Calculated properties

| crystal | symmetry | case | theory | DOS within ~0.4 eV of EF [states/eV per atom] |
|---|---|---|---|---|
| tetragonal Al2Nb2Hf | P4/mbm | Hg substitutional on Al, on 1 of 12 sublattice sites | HISS | 0.496 |